[r2SCAN+U] MoOF2 [I4/m]: average volume per atom = 15.1 Å^3/atom
[r2SCAN] orthorhombic LiHSeO₃ [P2₁2₁2₁], calculated at 300 K: a-axis κ_ph within one 100 nm crystallite = 1.4 W/(m K), lattice thermal conductivity along the b axis within a single 100 nm grain = 1.9 W/(m K), phonon thermal conductivity in the c direction inside one 100 nm grain = 1.3 W/(m K)
[r2SCAN+rVV10 shifted to the HSE06 gap] RuOBr2 [Immm]: α at 589 nm (direct transitions only) = 78 per μm
[r2SCAN with spin–orbit coupling] tetragonal MnPd₃Cu₄ [I4/mmm]: magnetocrystalline anisotropy constant = -0.033 MJ/m³, E_MAE = -0.022 meV per magnetic atom
[r2SCAN] amorphous Al1O1.09N0.27 on monolayer WS2 (remark: a learned potential made the glass; this method failed its lab check): insulator density = 2.942 g/cc, high-frequency dielectric constant of the insulator = 2.980
[r2SCAN] rhombohedral Mg₂IrZn₃ [R-3m]: Ir NQCC (absolute value) = 144 MHz, highest nuclear quadrupole resonance frequency of iridium = 72.1 MHz
[r2SCAN+U+rVV10] Fe2OsCl8 [P-1]: E_above_hull = 25 meV per atom, crystallographic density D_x = 3.85 g/cc
[r2SCAN+rVV10 with HSE06 band edges] hexagonal BaAgSb [P6₃/mmc], substitutional manganese impurity at the silver site, at the defect's most favorable μ limit: defect formation energy with E_F halfway between the VBM and CBM = 0.76 eV
[r2SCAN] tetragonal ZrRhAu [I4mm]: electric field gradient V_zz at Au = -23.8 ×10²¹ V/m², EFG asymmetry parameter η at the Au site = 0.00, Au NQCC (absolute value) = 315 MHz, highest nuclear quadrupole resonance frequency of gold = 157 MHz
[r2SCAN with HSE06 band edges] Mg3Al2Si3O12 [Ia-3d], Ti on Al's site, in the growth that favours it most: formation energy E_f of the defect with charge 0 for a Fermi level at the top of the valence band = 0.95 eV
[r2SCAN+rVV10 and r2SCAN] monoclinic Ga₂S₃ [Cm]: polaron mass for holes = 2.9 m₀
[r2SCAN] eta-AuSn₄ [Ccce]: electric field gradient V_zz at Au = 4.41 ×10²¹ V/m², EFG asymmetry parameter η at the Au site = 0.23, Au NQCC (absolute value) = 58.3 MHz, highest nuclear quadrupole resonance frequency of gold = 29.4 MHz, electric field gradient V_zz at Sn = 4.30 ×10²¹ V/m², EFG asymmetry parameter η at the Sn site = 0.77
[DD-RSH-CAM] tetragonal ZnBr₂ [I4₁/acd], substitutional oxygen impurity at the bromine site, 16d: 0, 0.25, 0.0: (+/2+) double donor level above the valence band = 0.15 eV, (0/+) donor level above the valence band = 1.15 eV, (0/+) donor level below the conduction band = 5.00 eV
[r2SCAN+U+rVV10] K2Hg2NiBr8 [C2/m]: average electron effective mass = 10.00 m₀
[r2SCAN with HSE06 band edges] orthorhombic CdGeAsP [I2₁2₁2₁], substitutional gadolinium impurity at the cadmium site (remark: 4f levels left out): (0/+) donor level above the valence band = 1.05 eV
[r2SCAN] monoclinic Li₄PdIrO₆ [C2], 193Ir Mössbauer spectrum: Ir quadrupole splitting = -4.10 mm/s, electric field gradient V_zz at Ir = -26.5 ×10²¹ V/m², EFG asymmetry parameter η at the Ir site = 0.07